Computed values

formula	space group	method	remark	result
B35 CoSn	-	r2SCAN meta-GGA	-	largest atomic moment 1.11 μB; magnetisation 0.00 T; size of the spin polarisation at Fermi level 0.00 %; lead of parallel spins over the best other order -27 meV per magnetic atom
AlRuO4	P2/c	r²SCAN+U	-	largest atomic moment 1.53 μB; magnetisation 0.00 T; lead of parallel spins over the best other order -32 meV per magnetic atom
monoclinic Mn3Ga2Al2	C2/m, monoclinic	r2SCAN meta-GGA	-	largest atomic moment 3.25 μB; magnetisation 0.00 T; size of the spin polarisation at Fermi level 0.00 %; lead of parallel spins over the best other order -84 meV per magnetic atom
tetragonal Zr2AuIn2	P-4m2, tetragonal	r2SCAN meta-GGA	the magnetic order is undecided	largest atomic moment 0.17 μB; magnetisation 0.02 T; size of the spin polarisation at Fermi level 17 %; lead of parallel spins over the best other order 0.0 meV per magnetic atom
tetragonal YFe4Ga8	I4/mmm, tetragonal	r2SCAN meta-GGA	the magnetic order is undecided	largest atomic moment 2.34 μB; magnetisation 0.00 T; size of the spin polarisation at Fermi level 0.00 %; lead of parallel spins over the best other order -3.8 meV per magnetic atom
hexagonal LuMgFe8B2	P6/mmm, hexagonal	r2SCAN meta-GGA	-	largest atomic moment 2.84 μB; magnetisation 1.37 T; size of the spin polarisation at Fermi level 14 %; lead of parallel spins over the best other order 65 meV per magnetic atom
tetragonal SrSc2O2	I4/mmm, tetragonal	r2SCAN meta-GGA	-	largest atomic moment 0.46 μB; magnetisation 0.00 T; size of the spin polarisation at Fermi level 0.00 %; lead of parallel spins over the best other order -38 meV per magnetic atom
cubic Co7Pd	Fm-3m, cubic	r2SCAN meta-GGA	-	largest atomic moment 2.04 μB; magnetisation 1.74 T; size of the spin polarisation at Fermi level 66 %; lead of parallel spins over the best other order 121 meV per magnetic atom
Be4Al5V3O16	Pmn21	r²SCAN+U	the magnetic order is undecided	largest atomic moment 1.56 μB; magnetisation 0.10 T; lead of parallel spins over the best other order -1 meV per magnetic atom
orthorhombic Fe2GeO5	Pbam, orthorhombic	r²SCAN+U	-	largest atomic moment 3.99 μB; magnetisation 0.00 T; lead of parallel spins over the best other order -207 meV per magnetic atom
monoclinic Fe2V2O7	C2/c, monoclinic	r²SCAN+U	-	largest atomic moment 3.32 μB; magnetisation 0.00 T; lead of parallel spins over the best other order -4 meV per magnetic atom
Fe14CoGe	Cmmm	r2SCAN meta-GGA	-	largest atomic moment 2.82 μB; magnetisation 2.39 T; size of the spin polarisation at Fermi level 39 %; lead of parallel spins over the best other order 98 meV per magnetic atom
orthorhombic Sr2MnO3	Pnma, orthorhombic	r2SCAN meta-GGA	-	largest atomic moment 3.67 μB; magnetisation 0.00 T; lead of parallel spins over the best other order -85 meV per magnetic atom
orthorhombic SrLa2MnO6	Cmcm, orthorhombic	r²SCAN+U	-	largest atomic moment 2.57 μB; magnetisation 0.00 T; lead of parallel spins over the best other order -44 meV per magnetic atom
hexagonal Zr6FeAl2	P-62m, hexagonal	r2SCAN meta-GGA	-	largest atomic moment 1.47 μB; magnetisation 0.00 T; size of the spin polarisation at Fermi level 0.00 %; lead of parallel spins over the best other order -17 meV per magnetic atom
GeV2S5	P21/m	r²SCAN+rVV10	the magnetic order is undecided	largest atomic moment 1.69 μB; magnetisation 0.00 T; lead of parallel spins over the best other order 0.0 meV per magnetic atom
tetragonal Sc2HfSi	I-4, tetragonal	r2SCAN meta-GGA	the magnetic order is undecided	largest atomic moment 0.28 μB; magnetisation 0.14 T; size of the spin polarisation at Fermi level 14 %; lead of parallel spins over the best other order 1 meV per magnetic atom
hexagonal CoRu3	P-6m2, hexagonal	r2SCAN meta-GGA	-	largest atomic moment 1.82 μB; magnetisation 0.37 T; size of the spin polarisation at Fermi level 15 %; lead of parallel spins over the best other order 22 meV per magnetic atom
orthorhombic VAsO4	Pnma, orthorhombic	r²SCAN+U	-	largest atomic moment 1.50 μB; magnetisation 0.00 T; lead of parallel spins over the best other order -10 meV per magnetic atom
Ti3BO	Cmcm	r2SCAN meta-GGA	-	largest atomic moment 0.76 μB; magnetisation 0.00 T; size of the spin polarisation at Fermi level 0.00 %; lead of parallel spins over the best other order -67 meV per magnetic atom
trigonal FeRh11Bi36	P-3, trigonal	r²SCAN+rVV10	the magnetic order is undecided	largest atomic moment 1.94 μB; magnetisation 0.01 T; size of the spin polarisation at Fermi level 21 %; lead of parallel spins over the best other order -1 meV per magnetic atom
orthorhombic LaMoO3	Pnma, orthorhombic	r²SCAN+U	-	largest atomic moment 1.67 μB; magnetisation 0.00 T; lead of parallel spins over the best other order -89 meV per magnetic atom
rhombohedral K3PbTi2(CN2)6	R3, rhombohedral	r2SCAN meta-GGA	the magnetic order is undecided	largest atomic moment 0.39 μB; magnetisation 0.03 T; size of the spin polarisation at Fermi level 100 %; lead of parallel spins over the best other order 9 meV per magnetic atom
monoclinic Fe2TiO5	C2/c, monoclinic	r²SCAN+U	-	largest atomic moment 3.84 μB; magnetisation 0.00 T; lead of parallel spins over the best other order -151 meV per magnetic atom
orthorhombic Ca9La3Ni3Ti5TaN18	Fmm2, orthorhombic	r2SCAN meta-GGA	the magnetic order is undecided	largest atomic moment 0.58 μB; magnetisation 0.00 T; size of the spin polarisation at Fermi level 0.00 %; lead of parallel spins over the best other order -2 meV per magnetic atom
trigonal VWCu2	P-3, trigonal	r2SCAN meta-GGA	the magnetic order is undecided	largest atomic moment 1.60 μB; magnetisation 0.02 T; size of the spin polarisation at Fermi level 3 %
monoclinic BaCoO2	C2, monoclinic	r2SCAN meta-GGA	-	largest atomic moment 2.30 μB; magnetisation 0.00 T; lead of parallel spins over the best other order -79 meV per magnetic atom
ZnRh2O5	Pmn21	r2SCAN meta-GGA	the magnetic order is undecided	largest atomic moment 0.40 μB; magnetisation 0.00 T; size of the spin polarisation at Fermi level 0.00 %; lead of parallel spins over the best other order -4 meV per magnetic atom
La2V2Ge3	Cmmm	r2SCAN meta-GGA	-	largest atomic moment 0.51 μB; magnetisation 0.00 T; size of the spin polarisation at Fermi level 0.00 %; lead of parallel spins over the best other order -18 meV per magnetic atom
triclinic YCoB2O6	P-1, triclinic	r²SCAN+U	-	largest atomic moment 2.96 μB; magnetisation 0.00 T; lead of parallel spins over the best other order -19 meV per magnetic atom
MnV2O4F2	P42/mnm	r²SCAN+U	-	largest atomic moment 3.98 μB; magnetisation 0.85 T; lead of parallel spins over the best other order 27 meV per magnetic atom
trigonal HoMnPS	P3m1, trigonal	r²SCAN+rVV10	4f moments left out	largest atomic moment 4.13 μB; magnetisation 0.00 T; size of the spin polarisation at Fermi level 0.00 %; lead of parallel spins over the best other order -180 meV per magnetic atom